Simulation summary

We ran HSE06 on Ga-site Mn in GaInO4Zn (P2/m, No. 10) (Ga and Zn ordered in rows, charge +1, spin 3/2, about Cs symmetry, nucleus: In with 6 O at 2.15 to 2.33 Å, 3.65 Å from the atom with the most spin) (remark: the isotropic part lacks core polarization) and found that its isotropic part of the ¹¹⁵In hyperfine interaction is 7.34 MHz and its anisotropic ¹¹⁵In hyperfine interaction constant b (A∥ = a + 2b) is 0.96 MHz.
When Si-site B next to O-site C in α-quartz O2Si (lowest-energy configuration for each charge state) is calculated with DD-r2SCAN (remark: not checked against measurements), the lowest principal value of the defect elastic dipole, q = +1, Fermi energy at the valence-band maximum (expansion positive) is -17.7 eV, the P2 (principal elastic dipole components ordered P1 ≤ P2 ≤ P3, positive = expansive), q = +1, EF = E_VBM is -1.9 eV and the largest principal value of the elastic dipole tensor in charge state +1 with the Fermi level at the VBM (positive for lattice expansion) is 9.0 eV.